Calculations on Ba<sub>2</sub>VO(PO<sub>4</sub>)<sub>2</sub> (C2/c, No. 15) with r2SCAN+U yield a P<sub>sp</sub> of 0.0 μC cm⁻².

Calculations on LaAgOS (P4bm, No. 100) with r2SCAN yield a P<sub>sp</sub> of 6.0 μC cm⁻², an upper limit of the energy barrier to polarisation reversal of 3.6 meV/atom, a polar well depth ΔE per atom (upper bound) of 0.4 meV/atom, an intrinsic coercive field E<sub>c</sub> (upper bound) of 16.3 MV/cm and an energy difference ΔE (non-polar reference minus polar structure) of 0.4 meV/atom.

Calculations on wurtzite BeO (P63mc) with r2SCAN yield a P<sub>sp</sub> of 124 μC cm⁻², an upper limit of the energy barrier to polarisation reversal of 156 meV/atom, a polar well depth ΔE per atom (upper bound) of 132 meV/atom, an intrinsic coercive field E<sub>c</sub> (upper bound) of 81.9 MV/cm and an energy difference ΔE (non-polar reference minus polar structure) of 132 meV/atom.

With r2SCAN+rVV10, we obtain for Bi2ZnTiO6 (Cm) a P<sub>sp</sub> of 154 μC cm⁻², an upper limit of the energy barrier to polarisation reversal of 134 meV/atom, a polar well depth ΔE per atom (upper bound) of 134 meV/atom, an intrinsic coercive field E<sub>c</sub> (upper bound) of 22.8 MV/cm and an energy difference ΔE (non-polar reference minus polar structure) of 134 meV/atom.